The (110) facet of InSc$_2$Y$_2$N$_5$ [No. 107] (9.4 Å thin film) was studied in DFT (PBE) (remark: doubtful: it includes the strain energy of another functional's geometry), where its surface energy equals 0.88 J/m2.
Cu substituting for Zn (site 7 of 7) in MgZn7O8 [Pm] (14.3% Cu) was studied in PBE+U, where its net spin moment of the cell equals 1 μB and its largest spin moment on one atom equals 0.796 μB.
Within PET-OMAD-S (machine-learned potential), the (11-20) surface of TaPbSe2 [P-6m2] (6.8 Å film) is found to have a surface energy of 0.90 J/m2.
Within DFT (PBEsol), BiCu [No. 194] is found to have a volume of 20.8 Å³/atom.
The (11-20) surface of LiOsO3 [R-3c] (5.1 Å film) was studied in DFT (PBEsol), where its mean distance to the nearest neighbour equals 1.867 Å, its distance between the film's outermost nuclei equals 4.797 Å and its shortest distance between two atoms equals 1.759 Å.
The (100) facet of Ag$_3$Sb [No. 59] (7.4 Å thin film) was studied in PBEsol+D3, where its work function equals 4.68 eV.
Within optB88-vdW, alpha-Ta2C [P-3m1] is found to have a density of states within about 0.4 eV of the Fermi level of 0.281 states/eV per atom.
NaI [Fm-3m] was studied in HSEsol, where its computed widest gap near the Fermi level equals 4.647 eV and its computed gap between filled and empty levels equals 4.647 eV. As measured, NaI (Fm-3m) has a band gap of 5.9 eV (300 K, Tl-activated scintillator).